Calculated properties

Compound	Space group	System	Functional	Result
ZnSeF	C2	+1.6% biaxial strain in the (001) plane	DFT-r2SCAN	min. optical phonon freq. at Γ (imag. as negative) 64.23 cm-1
CuHg₂InSe₄	Cm	-	DFT-r2SCAN	min. optical phonon freq. at Γ (imag. as negative) 20.78 cm-1
PbGe₈Si₃	P3m1	-	PET-OMAD-S (machine-learned potential)	min. optical phonon freq. at Γ (imag. as negative) 28.24 cm-1
Zr₃W₃Ge₂Si	P6̄2m	-	DFT-PBEsol	min. optical phonon freq. at Γ (imag. as negative) 113.0 cm-1
BaCaNi	P21/m	+2% uniaxial strain along [100], other dimensions held	DFT-r2SCAN	min. optical phonon freq. at Γ (imag. as negative) 44.85 cm-1
CuGaI4	I-4	at 0.5 GPa	DFT-r2SCAN	min. optical phonon freq. at Γ (imag. as negative) 42.90 cm-1
Rb4CdP2	R-3m	-	DFT-PBEsol	min. optical phonon freq. at Γ (imag. as negative) 38.64 cm-1; orientation-averaged phonon thermal conductivity at 300 K 0.893 W/mK; phonon thermal conductivity κph in the plane normal to c at 300 K 0.927 W/mK; c-axis phonon thermal conductivity κph at T = 300 K 0.825 W/mK; mean κ_lat of the monoisotopic crystal at T = 300 K 0.896 W/mK
La₂BiO₂	I4/mmm	+0.8% isotropic strain within the (001) plane	DFT-r2SCAN	min. optical phonon freq. at Γ (imag. as negative) 57.67 cm-1